Computed values

With r2SCAN, we obtain for an H atom (neighbours Zn at 1.64 Å (which has 3 O), In at 1.96 Å (5 O); nearest O at 2.74 and 2.74 Å) at interstitial H (charge -1; as H on metal; nearest metals Zn at 1.6 Å, In at 2.0 Å, Ga at 2.9 Å, Ga at 3.1 Å and In at 3.3 Å) in amorphous InGaZnO4 of low density (5.24 g/cm³) (remark: such values missed their lab check, which had only other elements; a learned potential made the glass; usually not the lowest form at this charge) a ²H NMR quadrupolar coupling parameter C_Q of 0.063 MHz and an electric-field-gradient (EFG) asymmetry η of 0.32.